Calculated properties

## NbOS (space group #65), under an applied pressure of 8 GPa
PBE results
DOS within ~0.2 eV of E$_{F}$: 0.502 states/eV per atom

## Ge$_{2}$SbGaTe$_{5}$ (space group #156), +2% biaxial strain in (0001), no Poisson relaxation
PBE+rVV10L results
remark: doubtful
DOS within ~0.2 eV of E$_{F}$: 0.250 states/eV per atom

## indium antimonide (InSb) (space group #129), with the lattice vectors of InBi
r2SCAN+rVV10 results
remark: doubtful
DOS within ~0.2 eV of E$_{F}$: 0.248 states/eV per atom
average Fermi velocity: 5.044 10⁵ m/s

## GeSi$_{2}$C$_{3}$ (space group #156)
r²SCAN results
DOS within ~0.2 eV of E$_{F}$: 0.145 states/eV per atom

## indium gallium sulfide InGaS$_{2}$ (space group #123)
RPBE results
DOS within ~0.2 eV of E$_{F}$: 0.415 states/eV per atom

## Co-Ag compound CoAg (space group #221)
PBEsol results
DOS within ~0.2 eV of E$_{F}$: 1.111 states/eV per atom
average Fermi velocity: 3.027 10⁵ m/s
near-E$_{F}$ spin polarization: -73.88 %
elastic modulus C$_{11}$: 146.7 GPa
elastic modulus C$_{12}$: 162.9 GPa
elastic modulus C$_{44}$: 123.4 GPa

## NiAs-type cobalt monoantimonide
AM05 results
DOS within ~0.2 eV of E$_{F}$: 0.678 states/eV per atom
average Fermi velocity: 4.882 10⁵ m/s

## niobium molybdenum telluride NbMoTe$_{4}$ (space group #187)
PBE results
DOS within ~0.2 eV of E$_{F}$: 0.568 states/eV per atom